free-standing rutile (P42/mnm) SnO2(110) slab with 6 cation layers, 2×1 cell, bare, doped with 2 Ga for Sn and 1 O vacancy per 43 Å² cell, dopants in the outermost cation layer / LDA on r2SCAN+rVV10 geometries (remark: the same calculation in r2SCAN+rVV10 missed its lab check) / Ga segregation energy relative to the film center, negative when favorable -0.484 eV per Ga